DFT results

| Compound | System | Functional | Remark | Result |
|---|---|---|---|---|
| cyclo[C(CCH)CCHCHCHCH]* fragmentation to cyclo[C(C)CCHCHCHCH]* + CH* on the (110) surface of molybdenum | - | harmonic transition-state theory on r2SCAN+rVV10//rev-vdW-DF2 | the same calculation in rev-vdW-DF2 missed its lab check on barriers | log10(k1/s⁻¹), forward step, T = 200 °C 1.3; log10(k1/s⁻¹), forward step, T = 300 °C 3.4; log10(k1/s⁻¹), forward step, T = 400 °C 4.8; base-10 logarithm of the per-site reverse rate constant in s⁻¹ at 300 °C and unit coverages 1.7 |
| the reaction Rh(C2H4)2(acac)* + H* → Rh(C2H4)2* + Hacac* on Rh(211) | Hacac: acetylacetone (enol), acac: acetylacetonate | harmonic transition-state theory on RPBE//rev-vdW-DF2 | only an estimate, as no saddle converged | log10 of the forward rate coefficient in s⁻¹ per surface site at 200 °C, for unit coverages of the reactants 1.0; log10 of the forward rate coefficient in s⁻¹ per surface site at 300 °C, for unit coverages of the reactants 3.3; log10 of the forward rate coefficient in s⁻¹ per surface site at 400 °C, for unit coverages of the reactants 5.0 |